Calculations on a pair made of Mg incorporated on the Hf sublattice and Si incorporated on the Hf sublattice in HfO2 (space group Pca21, orthorhombic) (charge -1, spin 1/2, about C1 symmetry, nucleus: Hf with 7 O at 2.03 to 2.44 Å, 2.44 Å from the atom with the most spin) with PBEsol on HSE06 geometries (remark: this charge is never the stable one; the electron may be partly the host's own) yield a site spin magnetisation (Voronoi-cell integration) of -0.003 electrons.
Calculations on the reaction O-ZnCl* + H → O-Zn* + HCl (ligand's removal by a hydrogen atom; following O-H* + ZnCl2 → O-ZnCl* + HCl; the grafted Zn is bonded to one O and one OH of the surface) on SiO2(101) surface (α-cristobalite) bearing 4.9 OH/nm² as single silanols (1.63 nm² cell) with rev-vdW-DF2//r²SCAN+rVV10 (remark: not checked against measurements) yield a reactant adsorption energy (negative if bound) of -0.04 eV, a net reaction energy including product desorption, from separated reactants to separated products of 0.05 eV, an E(adsorbed products) − E(separated reactants), before desorption of -0.49 eV and a desorption energy of the gaseous product of 0.54 eV.